monoclinic hafnium dioxide (space group P2_1/c), niobium atom occupying a hafnium lattice site, charge +1, atom: Hf with 7 O at 2.04 to 2.22 Å, 3.9 Å from the defect; r2SCAN ΔSCF (remark: such values missed their lab check, which had only other elements; the frozen core may make Hf's shifts 10 to 20% too large); Hf 4f core-level shift (CLS) referenced to the ideal bulk crystal 0.29 eV; initial-state contribution to the Hf 4f core-level shift relative to the perfect crystal 0.31 eV; final-state relaxation contribution to the Hf 4f BE shift from the perfect-lattice value -0.02 eV
carbon-depositing step CH3C* → CH3* + C* on silicon-terminated CoSi2(111); rev-vdW-DF2 (remark: this method missed its lab check; the surface itself rearranges); activation energy (Ea) relative to the adsorbed reactant state 1.99 eV
CN/PtSi(011), Si-terminated (axes b < a < c), 1.58 nm² cell; rev-vdW-DF2 (remark: not checked against measurements; the surface itself rearranges; at best metastable in rev-vdW-DF2; a forced packing, past saturation; may be far too high, as forms that rebuild the surface were set aside); average formation energy ΔE_form per adsorbed species at 11.4 adsorbates/nm², with gaseous CH4, NH3 and H2 as references 3.29 eV
gaseous MoO2Cl2(OMe2), name: dichloro(dimethyl ether)dioxomolybdenum; binary-encounter-Bethe (BEB) theory on Hartree-Fock orbitals with an ωB97M-V threshold (remark: not checked against measurements; Hartree-Fock's electronic state may differ from DFT's); electron-impact total ionization cross section (TICS) at 12 eV 0.107 Å²; electron-impact total ionization cross section (TICS) at 15 eV 1.14 Å²; electron-impact total ionization cross section (TICS) at 20 eV 4.78 Å²; electron-impact total ionization cross section (TICS) at 30 eV 10.8 Å²; electron-impact total ionization cross section (TICS) at 50 eV 16.5 Å²; electron-impact total ionization cross section (TICS) at 70 eV 18.2 Å²
cyclo[C(CCH)CCHCHCHCH] adsorbed on Mo(110) precovered with 10.7 O per nm², 1.12 nm² cell; rev-vdW-DF2 (remark: the layer rearranges into a higher form than its reference, and a lower one may exist; the layer has a lower arrangement that the search missed); net QTAIM charge on the adsorbate -1.21 e; adsorption-induced work function change -0.72 eV; highest harmonic wavenumber of the adsorbate 3153 cm-1
gas-phase dissociative electron attachment e⁻ + Hmmp → CH3OCH2C(CH3)2⁻ (as loosely held pieces) + OH, parent molecule: 1-methoxy-2-methyl-2-propanol; PBE0-D3(BJ)//ωB97X-D3(BJ) (remark: not checked against measurements); minimum energy thermochemically required for the reaction at 0 K 3.01 eV
non-crystalline TiO2 with 4.1 surface OH groups per square nanometer, reaction C5H13O3Si* + H* → C5H14O3Si at a full inhibitor layer of trimethoxy(propyl)silane (bound by Si(nPr)(OMe)3 + H* → SiC5H13O2* + CH4O; 2.0 per nm²), 1.46 nm² cell; transition-state theory on rev-vdW-DF2//r2SCAN+rVV10 (remark: r2SCAN+rVV10 missed its lab check on layers' densities and losses; one patch of a glass that a learned potential made; the loss may only thin the layer; with estimated vibrations); log10(net TOF / s⁻¹) at 150 °C, without competing reactions -6.2; log10(net TOF / s⁻¹) at 250 °C, without competing reactions -1.2; log10(net TOF / s⁻¹) at 350 °C, without competing reactions 2.2; log10(net TOF / s⁻¹) at 450 °C, without competing reactions 4.6
wurtzite-type GaN with lutetium substituted on 4.17% of the cation sites, stress-free, one quasi-random Ga46Lu2N48 cell; LDA (remark: the same calculation in r2SCAN+rVV10 missed its lab check); optical dielectric constant normal to the c-axis 5.74; electronic dielectric constant along [0001] 5.91
Pt(111) with 3.7 F per nm² on its terrace, etch step *PtF + *F → PtF2(g) (the Pt is an adatom, and takes F from the terrace), 1.07 nm² cell; r2SCAN+rVV10 (remark: not checked against measurements; a higher saddle may lie on the way; its electronic state is in doubt; the product is barely a minimum); reverse activation barrier relative to the adsorbed products 0.01 eV
second intermediate in the aqueous cleavage of the Si-N bond of Si(NH2)3-NH2 (a cluster model of silicon nitride) by F⁻ with NH4⁺, 3 further explicit waters, etchant at 1 mol/L, its parts already together, associative path; at this point: adduct; B3LYP-D4/C-PCM; Si(central)–N(leaving) bond length 1.992 Å; Si–F distance to the incoming group 1.722 Å; new bond–leaving group bond angle 179 degrees
gaseous CoCl2(OH)⁺, quartet, rearranged, cation of: dichloro(hydroxo)cobalt; ωB97X-D3(BJ); zero point energy (ZPE) 0.441 eV; min. harmonic vib. freq. 44 cm-1; ω_max (harmonic) 3751 cm-1
amorphous MoO3 slab with a surface OH density of 4.1 per nm², modeling the native oxide on molybdenum, reaction O-[C3H9Si]* + MoO2Cl2 → O-MoOCl2(O[C3H9Si])* at a full inhibitor layer of (dimethylamino)trimethylsilane (bound by SiMe3(NMe2) + H* → SiC3H9* + C2H7N; 2.7 per nm²), less one molecule per cell,, 1.46 nm² cell; HSE06-D3(BJ)//r2SCAN+rVV10 (remark: not checked against measurements; from a constrained structure, not a true saddle; one patch of a glass that a learned potential made); ETS relative to the separated reactants 1.51 eV; activation energy from the adsorbed state 2.51 eV
F on O's site in amorphous InGaZnO4 of low density (5.53 g/cm³), at an O site originally bonded to Zn at 1.98 Å, In at 2.15 Å, In at 2.40 Å, In at 2.40 Å; DD-PBE0 (remark: a learned potential made the glass; not checked against measurements; one site in one model); charge-state transition level (+/-) under the CBM -0.24 eV
gaseous TaH2⁺, triplet, cation of: tantalum dihydride; ωB97X-D3(BJ); Hirshfeld partial charge on tantalum 1.10 e; Hirshfeld charge on each H atom -0.05 e; unpaired spin population on tantalum from Hirshfeld analysis 1.99; unpaired spin population on each hydrogen from Hirshfeld analysis 0.01
indium zinc oxide (amorphous, 1 In per 1 Zn), O atom (bonded to 2 In and 2 Zn at 1.89 to 2.15 Å), defect-free, quenched sample 4; r²SCAN (remark: such values missed their lab check; a learned potential made the glass); ¹⁷O quadrupole coupling C_Q (eQV_zz/h) 1.60 MHz; asymmetry ηQ of the quadrupole coupling tensor 0.23
amorphous In-Ga-Zn oxide (In:Ga:Zn = 10:1:1), O atom (of a hydroxyl; neighbours Zn at 2.12 Å (which has 4 O), In at 2.19 Å (5 O), In at 2.20 Å (6 O); H at 0.982 Å; 0.98 Å from the defect) at interstitial H (charge +1; as a hydroxyl; nearest metals In at 2.5 Å, In at 2.6 Å, Zn at 2.8 Å, In at 3.1 Å and Ga at 3.3 Å); LAK ΔSCF on r2SCAN geometries (remark: a learned potential made the glass; without the cell's charged background, about 0.2 eV higher per unit of positive charge); ΔBE(O 1s) relative to the O mean in the defect-free film 2.36 eV
HfSiO4 (space group I41/amd), N on O's site next to interstitial H, charge +2, C1 symmetry, local vibrational mode: the 2nd highest of 4, a bend or wag of H across its bond to N; r²SCAN; KE(defect H)/KE(mode) 0.91; KE(defect N)/KE(mode) 0.04; fractional contribution to the kinetic energy of the mode from one oxygen atom located 1.51 Å from the defect nitrogen 0.04; angle between the c axis and the displacement of the defect H atom 68 degrees
AlCl3 adsorbate on the clean (111) surface of aluminum, coverage 0.91 per nm², intact; r2SCAN+rVV10; work function change upon adsorption 0.70 eV
monoclinic ZrO2 (space group P21/c), C on O's site next to interstitial H, charge +1, on the O site with 3 Zr at 2.05 to 2.16 Å, atom: O with 1 C at 1.50 Å and 3 Zr at 2.18 to 2.23 Å, 1.5 Å from the defect; PBEsol ΔSCF on r2SCAN geometries (remark: such values missed their lab check); O 1s BE shift referenced to the same crystallographic site in the pristine host 1.89 eV; O 1s XPS chemical shift vs. the mean of all oxygen sites in the defect-free crystal 1.67 eV
gaseous Ta(O)H(OiPr)2, name: hydridodiisopropoxooxotantalum; ωB97M-V//ωB97X-D3(BJ) (remark: not checked against measurements); ionization energy without geometry relaxation 10.44 eV; ionization energy (adiabatic, cation rearranged) 7.22 eV
the reaction NiCl* → Ni* + Cl* on δ-Ni2Si(100); non-spin-polarized r2SCAN+rVV10//rev-vdW-DF2 (remark: the same calculation in rev-vdW-DF2 missed its lab check; these minima needn't be the lowest); forward activation energy from the local minimum immediately preceding the transition state 0.345 eV; reverse barrier from the local minimum just after the transition state 0.011 eV
single sulfur vacancy in a freestanding 2H-WS2 monolayer at a biaxial tensile strain of 2%; rev-vdW-DF2 (remark: such values missed their lab check); charge-state transition level (0/-) referenced to the VBM 1.57 eV; charge-state transition level (0/-) under the CBM -0.12 eV; vacuum-referenced (0/-1) charge transition level -4.30 eV
dissociation of aqueous [WO2Cl(OH)(H2O)2] into H⁺ and [WO2Cl(OH)2(H2O)]⁻; LC-ωPBE-D3(BJ)/SMD//B3LYP-D4 with no outer waters and a literature proton hydration energy (remark: the same calculation in ωB97M-V/SMD missed its lab check; the method's mean absolute error on like measurements is 4.1 log units); acid dissociation constant (pKa) at 25 °C 0.6
gas-phase reaction Nb(NtBu)(NEtMe)3 → Nb(NtBu)(NEtMe)2 + NEtMe; a collision-limit estimate on ωB97M(2)//PBE0-D3(BJ) (remark: not checked against measurements); common logarithm of an upper bound on the high-pressure-limit rate constant in s⁻¹ at 200 °C -18.6; common logarithm of an upper bound on the high-pressure-limit rate constant in s⁻¹ at 300 °C -11.7; common logarithm of an upper bound on the high-pressure-limit rate constant in s⁻¹ at 400 °C -6.9